DFT results

formula	case	theory	remark	Cu 2p3/2 core-level binding energy (CLBE, Fermi-level reference, aligned to one measured peak) [eV]	Cu 2p3/2 binding energy shift relative to the substrate peak [eV]	initial-state contribution to the Cu 2p3/2 core-level shift relative to the substrate peak [eV]	core-hole screening contribution to the Cu 2p3/2 BE shift relative to the substrate signal [eV]
clean Cu(111)	surface Cu atom (bonded to 9 Cu, and to Ru of the adsorbate; 0.2 Å below the adsorbate-free surface's top heavy atom) beside the adsorbed product of the step RuCp2 → Ru(C5H5)* + C5H5*, coverage 1.14 × 10¹⁴ cm⁻²	r2SCAN ΔSCF on r2SCAN+rVV10 geometries	its lab check passed, but had no case like this; the product may have lower forms	932.87	0.06	0.35	-0.29